At the DFT-HSE06 level, SiO2/Ge(001) interface with a nearby oxygen vacancy (0.5 Å into the amorphous SiO2 from interface 1, total charge 0, reaction: Si-Ge + H2 → Si-H + H-Ge) (remark: one path at one site in one model; an end point may not be fully relaxed; may include a change elsewhere in the stack; not checked against measurements) shows a FS energy referenced to the separated reactants, neutral site and gas-phase H2 of 0.25 eV.

According to HISS, an O vacancy near the interface of amorphous La2O3 on amorphous SiO2 (2.4 Å into the amorphous La2O3 from interface 1, total charge 0, reaction: the O vacancy + H2 → 2 H on its cations) (remark: one path at one site in one model; a lower spin state wasn't relaxed; not checked against measurements) has a FS energy referenced to the separated reactants, neutral site and gas-phase H2 of -1.60 eV.

According to RPBE, an ordinary Si-O bond near the interface of Si4O5N2 with Si(001) (1.4 Å into the amorphous Si4O5N2 from interface 1, total charge 0, reaction: among the atoms of Si-O + H2, a step that breaks H-H and forms Si-H and O-H) (remark: one path at one site in one model; the products have a lower arrangement; not checked against measurements) has a FS energy referenced to the separated reactants, neutral site and gas-phase H2 of 1.98 eV.